Task: estimate the PBEsol ΔSCF on r²SCAN+rVV10 geometries result for a surface N atom (bonded to 2 Si, and to In of the adsorbate; level with the adsorbate-free surface's top heavy atom; one of 2 alike) beside reacted InMe3 (split into CH3In (on N) and 2 × CH3 (on Si)) on adsorbate-free β-Si3N4(10-10) (adsorbate coverage of 0.76 per nm²) (remark: its lab check passed, but had no case like this; other products may be lower).
Answer: core-level N 1s binding energy (from the vacuum level of the adsorbate-free surface, calibrated to one measured line) 402.64 eV and core-level N 1s binding-energy shift (relative to the substrate's own line) -1.02 eV